Computed values

We ran transition-state theory on HSE06-D3(BJ)//r²SCAN+rVV10 on the reaction [C7H7N]H* + Hf(NMe2)4 → [C7H7N]Hf(NMe2)3* + HNMe2 (Hf(NMe2)4 = tetrakis(dimethylamido)hafnium) at a full inhibitor layer of p-toluidine (bound by toluidine + OH* → C7H8N* + H2O; 4.2 per nm²) on non-crystalline HfO2 with 6.7 surface OH groups per square nanometer (10 Pa gas pressure, 1.19 nm² cell) (remark: not checked against measurements; from a constrained structure, not a true saddle; one patch of a glass that a learned potential made; the final products' energy is unknown; with estimated vibrations) and found that its log₁₀ of the net reaction rate per surface site (s⁻¹) at 150 °C, side reactions ignored is -58.5, its log₁₀ of the net reaction rate per surface site (s⁻¹) at 250 °C, side reactions ignored is -48.8 and its log₁₀ of the net reaction rate per surface site (s⁻¹) at 350 °C, side reactions ignored is -42.2. When the reaction C4H11O3Si* + H2 → Si(nBu)(OH)3 + H* at a full inhibitor layer of butyltrihydroxysilane (bound by Si(nBu)(OH)3 → SiC4H11O3* + H*; 2.8 per nm²) on methylated amorphous SiO2 (a model of SiOCH), with 2.8 Si-CH3 and 1.4 OH per nm² (1.45 nm² cell, gas at 10 Pa) is calculated with transition-state theory on optB88-vdW//r²SCAN+rVV10 (remark: r2SCAN+rVV10 missed its lab check on layers' densities and losses; one patch of a glass that a learned potential made; the slab may have a lower form), the log₁₀ of the net reaction rate per surface site (s⁻¹) at 150 °C, side reactions ignored is -28.0, the log₁₀ of the net reaction rate per surface site (s⁻¹) at 250 °C, side reactions ignored is -22.2, the log₁₀ of the net reaction rate per surface site (s⁻¹) at 350 °C, side reactions ignored is -18.2 and the log₁₀ of the net reaction rate per surface site (s⁻¹) at 450 °C, side reactions ignored is -15.3. When the reaction [C5H4N]* + Ru(tmm)(CO)3 → [C5H4N]Ru(tmm)(CO)2* + CO (Ru(tmm)(CO)3 = tricarbonyl(trimethylenemethane)ruthenium) at a full inhibitor layer of pyridine (bound by pyridine → C5H4N* + ½ H2; 4.7 per nm²) on bare copper(111) (10 Pa gas pressure, 1.48 nm² cell) is calculated with transition-state theory on r²SCAN+rVV10 (remark: not checked against measurements; from a constrained structure, not a true saddle; the final products' energy is unknown; with estimated vibrations), the log₁₀ of the net reaction rate per surface site (s⁻¹) at 150 °C, side reactions ignored is -37.7, the log₁₀ of the net reaction rate per surface site (s⁻¹) at 250 °C, side reactions ignored is -30.7 and the log₁₀ of the net reaction rate per surface site (s⁻¹) at 350 °C, side reactions ignored is -25.9. When the reaction [C2F3O2]* + Mo(CO)6 → [C2F3O2]Mo(CO)5* + CO at a full inhibitor layer of CF3COOH (bound by CF3COOH → C2O2F3* + ½ H2; 5.6 per nm²), less one molecule per cell, on clean TiN(100) surface (10 Pa gas pressure, 1.78 nm² cell) is calculated with transition-state theory on optB88-vdW//r²SCAN+rVV10 (remark: not checked against measurements; from a constrained structure, not a true saddle; the final products' energy is unknown; with estimated vibrations), the log₁₀ of the net reaction rate per surface site (s⁻¹) at 150 °C, side reactions ignored is -51.8, the log₁₀ of the net reaction rate per surface site (s⁻¹) at 250 °C, side reactions ignored is -42.3 and the log₁₀ of the net reaction rate per surface site (s⁻¹) at 350 °C, side reactions ignored is -35.8. When the reaction Si2Cl6 → Si(SiCl3)Cl2* + Cl* at a full inhibitor layer of butanethiol (bound by BuSH → C4H9S* + ½ H2; 6.1 per nm²), less one molecule per cell, on bare tungsten(110) (10 Pa gas pressure, 1.48 nm² cell) is calculated with transition-state theory on rev-vdW-DF2//r²SCAN+rVV10 (remark: not checked against measurements; from a constrained structure, not a true saddle; other bonds change too; the product can fall back, so it assumes a further step that takes 1 s; the reference layer relaxed to a lower form; the top may be a constrained point on the way into the layer; with estimated vibrations), the log₁₀ of the net reaction rate per surface site (s⁻¹) at 250 °C, side reactions ignored is -12.8, the log₁₀ of the net reaction rate per surface site (s⁻¹) at 400 °C, side reactions ignored is -13.1 and the log₁₀ of the net reaction rate per surface site (s⁻¹) at 550 °C, side reactions ignored is -13.3. We ran transition-state theory on optB88-vdW//r²SCAN+rVV10 on the reaction [C6H13S]* + MoCl5 → Cl* + [C6H13S]MoCl4* at a full inhibitor layer of hexanethiol (bound by HexSH → C6H13S* + ½ H2; 5.9 per nm²), less one molecule per cell, on bare molybdenum(110) (10 Pa gas pressure, 1.54 nm² cell) (remark: not checked against measurements; from a constrained structure, not a true saddle; the adsorbed precursor is ionized, so this holds only at about one per cell; the reference layer relaxed to a lower form; the separated products may be too high; the top may be a constrained point on the way into the layer; with estimated vibrations) and found that its log₁₀ of the net reaction rate per surface site (s⁻¹) at 250 °C, side reactions ignored is 1.8, its log₁₀ of the net reaction rate per surface site (s⁻¹) at 400 °C, side reactions ignored is 2.7 and its log₁₀ of the net reaction rate per surface site (s⁻¹) at 550 °C, side reactions ignored is 2.1. When the reaction HfCp2Me2 → C12H15Hf* + H* (by C-H scission; HfCp2Me2 = bis(cyclopentadienyl)dimethylhafnium) at a full inhibitor layer of bis(dimethylamino)dimethylsilane (bound by SiMe2(NMe2)2 → SiC6H17N2* + ½ H2; 1.9 per nm²), less one molecule per cell, on bare ruthenium(0001) (10 Pa gas pressure, 1.57 nm² cell) is calculated with transition-state theory on r²SCAN+rVV10 (remark: not checked against measurements; assumes that the H is carried off; with estimated vibrations), the log₁₀ of the net reaction rate per surface site (s⁻¹) at 150 °C, side reactions ignored is 4.1, the log₁₀ of the net reaction rate per surface site (s⁻¹) at 250 °C, side reactions ignored is 4.1 and the log₁₀ of the net reaction rate per surface site (s⁻¹) at 350 °C, side reactions ignored is 4.1.